At the DFT-r2SCAN level, InPtBa2O6 in R-3m shows a states at the Fermi level of 0.48 per eV per atom.
According to DFT-r2SCAN, Ga5InSrBa4 in P-6m2 has a states at the Fermi level of 0.45 per eV per atom.
According to DFT-r2SCAN, monoclinic Cr3Se4 in C2/m has a states at the Fermi level of 0.27 per eV per atom.
According to DFT-r2SCAN, SrCu4In2 in I4/mcm has a states at the Fermi level of 0.45 per eV per atom.
At the DFT-r2SCAN level, Sn2ZnSr3 in Pnma shows a states at the Fermi level of 0.37 per eV per atom.
According to DFT-r2SCAN, PdAg7F12 in R-3 has a states at the Fermi level of 0.24 per eV per atom.
According to DFT-r2SCAN, PdRhBaAs2 in I-4m2 has a states at the Fermi level of 0.75 per eV per atom.
At the DFT-r2SCAN level, La2ZnAl in Pmm2 shows a states at the Fermi level of 0.76 per eV per atom.
At the DFT-r2SCAN level, NiIrS4 in P21/c shows a states at the Fermi level of 0.16 per eV per atom.
At the DFT-r2SCAN level, Pt3PdLa2Sb4 in P-4m2 shows a states at the Fermi level of 0.28 per eV per atom.
At the DFT-r2SCAN level, Mo4VTa3 in P4/mmm shows a states at the Fermi level of 0.65 per eV per atom.
At the DFT-r2SCAN level, Y2MnCo2 in Immm shows a states at the Fermi level of 0.50 per eV per atom.
At the DFT-r2SCAN level, Al6RuFe5 in P2/m shows a states at the Fermi level of 0.36 per eV per atom.
According to DFT-r2SCAN, In2Zn4Ca3 in C2/m has a states at the Fermi level of 0.39 per eV per atom.
At the DFT-r2SCAN level, AuAg5Mg2 in Pbam shows a states at the Fermi level of 0.30 per eV per atom.
At the DFT-r2SCAN level, Ni6FeV2 in C2/m shows a states at the Fermi level of 0.80 per eV per atom.
According to DFT-r2SCAN, SnAu7Ba2 in P-4m2 has a states at the Fermi level of 0.39 per eV per atom.
At the DFT-r2SCAN level, AuPd5Sc4 in C2/m shows a states at the Fermi level of 0.61 per eV per atom.
According to DFT-r2SCAN, V5Se2S2 in C2/m has a states at the Fermi level of 0.062 per eV per atom.
According to DFT-r2SCAN, Ni6Zr3Ge5 in Pmmn has a states at the Fermi level of 0.44 per eV per atom.
At the DFT-r2SCAN level, In2RhGd in Cmcm shows a states at the Fermi level of 0.49 per eV per atom.
According to DFT-r2SCAN, ScMgNiPt in F-43m has a states at the Fermi level of 0.61 per eV per atom.
At the DFT-r2SCAN level, Zn2Sr5Ba4 in P2/m shows a states at the Fermi level of 0.69 per eV per atom.
According to DFT-r2SCAN, RhGaAl4 in I41/amd has a states at the Fermi level of 0.30 per eV per atom.